crystal	symmetry	method	result
RbPdF4	C2/c	r2SCAN	electron mass (along b) 1.8 m_e; electron mass (along c) 1.9 m_e; electron mass (normal to the bc plane) 5.4 m_e
Cu2HgGeTeS3	Cm	r2SCAN	electron mass (at 13° from [101]) 0.084 m_e; electron mass (along b) 0.098 m_e; electron mass (along [10−1]) 0.10 m_e